First-principles data

r2SCAN+rVV10 predicts that Co3CsGe4 (R-3m) (remark: the magnetic order is undecided) has a total magnetic moment per atom of 0.06 μB/atom.

r2SCAN predicts that Nb2Lu2YbCa3O12 (P1) has a total magnetic moment per atom of 0.00 μB/atom.

r2SCAN+rVV10 predicts that Pb6S5 (C2/m) has a D_calc of 7.78 g/cm³, a decomposition energy (negative if stable) of 100 meV per atom, an E_coh of 3.60 eV/atom and a N(EF) of 0.05 per eV per atom.

r2SCAN gives Os3WZrY (P63mc) a volume per atom of 17.8 Å³ per atom.

HSEsol predicts that CsPb26Se26Br (Fm-3m) has a total magnetic moment per atom of 0.00 μB/atom.

r2SCAN gives Ta5Co2O14 (P42/mnm) a calculated energy gap of 0.00 eV.

r2SCAN gives the (100) surface of ScCo2RuB2 (Cmmm) a work function of 4.35 eV.

r2SCAN gives MgB2C2 (Cmce) a volume per atom of 9.5 Å³ per atom.

r2SCAN predicts that a Cu2SiO3(101) slab (P212121) has an ionisation energy of 5.58 eV.

r2SCAN+rVV10 gives Sr3TeS2 (C2/m) a volume per atom of 30.3 Å³ per atom.

r2SCAN predicts that BaCdO2 (P3221) has a total magnetic moment per atom of 0.00 μB/atom.

r2SCAN predicts that the (210) surface of RhIrP (Pnma) has a work function of 5.04 eV.

r2SCAN+rVV10 gives a neutral copper vacancy defect in Sn2In3Cu3Pt2Hf5 (R3m) a change in net magnetic moment per vacancy of 0.00 μB.

r2SCAN0 gives Ba7Ca16CdBr48 (P31m) a total magnetic moment per atom of 0.00 μB/atom.

r2SCAN+U predicts that VAl2O4 (Pmma) has an elastic shear modulus of 119 GPa and a modulus of elasticity in tension of 298 GPa.

r2SCAN gives Ir2La2O7 (Pnnm) a volume per atom of 13.3 Å³ per atom.

r2SCAN gives BeLaB5 (P4mm) an elastic shear modulus of 97 GPa and a modulus of elasticity in tension of 238 GPa.

r2SCAN gives BaB4N5H (P21/c) an elongation of the Wulff polyhedron of 3.42, an equilibrium crystal shape (ECS) flatness of 1.25, a relative area of the most exposed facet family in the Wulff construction of 35 %, a weighted surface energy of the Wulff shape of 0.64 J/m^2 and a 5 nm particle formation energy of -1.113 eV/atom.

r2SCAN gives CaYCu4Be3Al3 (C2) a D_calc of 4.62 g/cm³, a decomposition energy (negative if stable) of 61 meV per atom, an E_coh of 3.94 eV/atom and a N(EF) of 0.38 per eV per atom.

r2SCAN predicts that Fe3Re3V10Sb2 (Pmm2) has a D_calc of 9.16 g/cm³, an E_coh of 5.13 eV/atom and a N(EF) of 0.61 per eV per atom.

G₀W₀@r2SCAN (with r2SCAN's spin-orbit coupling added) predicts that WTeSe (P63mc) has a calculated smallest direct gap from G0W0 with spin-orbit coupling of 1.41 eV and a calculated G0W0+SOC direct–fundamental gap difference of 0.32 eV.

r2SCAN predicts that Al2Ru2CoTi (P-3m1) has a volume per atom of 13.1 Å³ per atom.

r2SCAN+rVV10 predicts that Hf5Cs4O12 (P-3m1) has a volume per atom of 16.7 Å³ per atom.

r2SCAN predicts that a Nb5Ru3O16(012) slab (P1) has a surface formation energy of 1.21 J/m^2.

r2SCAN gives HfZnGe (I4/mmm) a total magnetic moment per atom of 0.00 μB/atom.

HSEsol predicts that Th3SrCN3 (Pm-3m) has a D_calc of 9.91 g/cm³ and a decomposition energy (negative if stable) of 117 meV per atom.

HSE06 gives Al4CuBiAg2O12 (Immm) a volume per atom of 9.6 Å³ per atom.

RPBE gives an AlInRh2(110) slab (Fm-3m) (remark: on (110), C next to Rh, O to Al, In and Rh) a RPBE energy of CO2 fragments coadsorbed on neighboring sites of -0.29 eV.

PBEsol predicts that W18Ta4SbP (P4mm) has a formation enthalpy of -0.07 eV/atom.

r2SCAN predicts that WLuN3 (C2/c) has an ε_static (point-charge screening) of 19.3.

r2SCAN+rVV10 predicts that GaVP4O14 (P21) has a total magnetic moment per atom of 0.00 μB/atom.

r2SCAN+U gives Ge4V2O13 (C2) a formation enthalpy of -1.96 eV/atom.